| Crystal | Space group | System | experimental value | Method | Result |
|---|---|---|---|---|---|
| C14 TaCr₂ | - | - | a = 4.92, c = 8.05 Å (C14), density 11.2 g/cm³ (C14) | DFT-PBE | lattice constant a 4.890 Å; lattice constant c 8.043 Å; density 11.36 g/cm³; mean distance to the nearest neighbour 2.562 Å; shortest distance from Ta to its first shell of neighbours 2.853 Å; longest distance from Ta to its first shell of neighbours 3.055 Å |
| ordered Ge₀.₅Si₀.₅C | No. 187 | external pressure of 2 GPa | - | rev-vdW-DF2 | lattice constant a 3.161 Å; lattice constant c 6.551 Å; density 3.653 g/cm³; mean distance to the nearest neighbour 1.825 Å; shortest distance from Ge to its first shell of neighbours 1.825 Å; longest distance from Ge to its first shell of neighbours 1.825 Å |
| ordered Cs₀.₅K₀.₅CoF₄ | No. 129 | - | - | PBE+U | lattice constant a 7.841 Å; lattice constant c 6.321 Å |
| Ag2As2S3Te3 | Cm | -0.5% biaxial strain in the (001) plane | - | DFT-PBE | lattice constant a 10.87 Å; lattice constant b 8.226 Å; lattice constant c 8.489 Å; density 4.598 g/cm³; mean distance to the nearest neighbour 2.478 Å; shortest distance from Ag to its first shell of neighbours 2.576 Å |
| MoMn₃O₈ (molybdenum manganese oxide) | No. 10 | biaxial ε∥ = +1%, (001) plane | - | DFT-PBE | lattice constant a 4.594 Å; lattice constant b 2.898 Å; lattice constant c 9.003 Å; density 5.386 g/cm³; mean distance to the nearest neighbour 1.913 Å; shortest distance from Mn to its first shell of neighbours 1.882 Å |
| ordered Ta₀.₅Nb₀.₅As₀.₅P₀.₅ | No. 44 | - | - | DFT-PBE | lattice constant a 3.391 Å; lattice constant b 3.415 Å; lattice constant c 11.61 Å; density 9.381 g/cm³; mean distance to the nearest neighbour 2.564 Å; shortest distance from As to its first shell of neighbours 2.615 Å |
| B3 Ca1 Mn1 O7 | No. 67 | - | - | PBE+U | lattice constant a 8.078 Å; lattice constant b 11.85 Å; lattice constant c 4.602 Å |
| InAuS₃ (indium gold sulfide) | No. 9 | - | - | DFT-PBEsol | lattice constant a 5.884 Å; lattice constant b 12.62 Å; lattice constant c 6.424 Å; density 5.860 g/cm³; mean distance to the nearest neighbour 2.398 Å; β of the conventional cell 104.2 ° |
| ScPb₂TaO₆ (scandium lead tantalum oxide) | No. 25 | biaxial ε∥ = -1%, (001) plane | - | DFT-PBEsol | lattice constant a 3.991 Å; lattice constant b 5.711 Å; lattice constant c 5.894 Å; density 9.101 g/cm³; mean distance to the nearest neighbour 2.077 Å; shortest distance from Pb to its first shell of neighbours 2.298 Å |
| ordered W₀.₅Mo₀.₅ | No. 65 | [001] axis strained uniaxially by -1.6% | - | DFT-PBE | lattice constant a 3.186 Å; lattice constant b 4.516 Å; lattice constant c 4.411 Å; density 14.64 g/cm³; mean distance to the nearest neighbour 2.720 Å; shortest distance from Mo to its first shell of neighbours 2.720 Å |
| Sc₃GaO₆ (scandium gallium oxide) | No. 146 | external pressure of 20 GPa | - | DFT-PBEsol | lattice constant a 5.140 Å; lattice constant c 13.89 Å; density 4.710 g/cm³; mean distance to the nearest neighbour 1.932 Å; shortest distance from O to its first shell of neighbours 1.861 Å; longest distance from O to its first shell of neighbours 2.251 Å |
| Bi1 Ge1 Sb1 Te4 | - | two-dimensional (2D) nanosheet | - | DFT-PBE | lattice constant a 4.308 Å; mean distance to the nearest neighbour 3.010 Å; height between the outermost atoms 11.25 Å; shortest distance from Bi to its first shell of neighbours 3.060 Å; longest distance from Bi to its first shell of neighbours 3.273 Å |